Simulation summary

| Formula | Symmetry | Case | Theory | Remark | Result |
|---|---|---|---|---|---|
| ruthenocene on a clean iridium (111) surface | - | coverage 0.98 per nm², intact | r2SCAN+rVV10 | partly dissociated, with a bond stretched by over 18%; at best metastable, as a reacted form is lower in r2SCAN+rVV10 | substrate deformation energy E_def,sub 0.57 eV; molecular deformation energy on adsorption 8.14 eV; interaction energy of the deformed adsorbate and surface -10.33 eV; nonlocal vdW term of the adsorption energy -1.23 eV |
| monoclinic HfO2, space group P21/c, doped with aluminum (6.25% of cation sites) and containing 1.56% compensating oxygen vacancies | - | clamped to the polar phase's (111) plane at -2% biaxial strain, in its own lowest orientation, one quasi-random Hf30Al2O63 cell | r2SCAN+rVV10 | the monoclinic phase is strongly distorted | effective coordination number of aluminum 5.0; mean bond distance of Al to its bonded neighbours 1.896 angstrom; effective coordination number of hafnium 6.3; mean bond distance of Hf to its bonded neighbours 2.103 angstrom; effective coordination number of oxygen 3.2; mean bond distance of O to its bonded neighbours 2.091 angstrom |
| isolated Pd atom on defective free-standing ML 1T-HfSe2 (one V_Se, upper Se sublayer) | - | where it lands from above, in a periodic sheet of 47 atoms | HSE06+rVV10 on r2SCAN+rVV10 geometries | - | E_HOMO − E_vac (atom side) -6.21 eV; bottom empty electronic level, measured from the vacuum level on the side where the atom sits -4.72 eV |
| self-trapped holes (a peroxide at charge +2) in amorphous In-Ga-Zn oxide (In:Ga:Zn = 3:1:2) | - | - | HISS | a learned potential made the glass; not checked against measurements, and a related check on crystals missed | site-to-site standard deviation of the +2/0 thermodynamic transition level (sites at the valence band edge) 0.15 eV; standard deviation among valence-band-edge sites of the +2/0 charge-state transition level referenced to the valence band maximum 0.13 eV |
| beta-MoSi2 | P6222 | interstitial Fe | DD-RSH-CAM | an unsure finite-size correction; a lower state may be missing; may be too deep; less sure for a partly filled d or f shell; a charge may not be stable; this method missed its lab check | (0/-) defect level above the top of the valence band 0.25 eV; (0/-) defect level below the bottom of the conduction band 0.11 eV |
| gaseous Fe(CO)5⁻ | - | doublet, anion of: pentacarbonyliron | ωB97X-D3(BJ) | - | zero-point vibrational energy 1.082 eV |
| bare TiN(100) surface | - | reaction Mo(C6H6)2 → C12H11Mo* + H* (by C-H scission, on the surface's metal atoms) at a full inhibitor layer of aniline (bound by aniline → C6H6N* + ½ H2; 4.5 per nm²), 1.78 nm² cell, gas at 10 Pa | transition-state theory on rev-vdW-DF2//r2SCAN+rVV10 | not checked against measurements; a spectator ligand has slipped on or left its metal; other bonds change too; with estimated vibrations | log k_b (base 10, backward reaction, s⁻¹) at 250 °C 12.5 |
| amorphous InGaZnO4 | - | O atom (bonded to 2 In, 1 Ga and 1 Zn; 3.25 Å from the defect) at interstitial H (charge +1; as a hydroxyl; nearest metals Ga at 2.5 Å, Zn at 2.5 Å, Zn at 2.7 Å, Ga at 2.7 Å and Ga at 2.8 Å) | DFT (r2SCAN) | not checked against measurements; a learned potential made the glass; includes a lasting rearrangement of the glass; without the cell's charged background, about 0.2 eV higher per unit of positive charge; with the core hole its sign may differ | O 1s binding energy shift in the initial-state approximation, relative to the O mean in the pristine film 0.18 eV; initial-state O 1s core-level binding energy shift relative to the same atom in the defect-free structure -0.19 eV |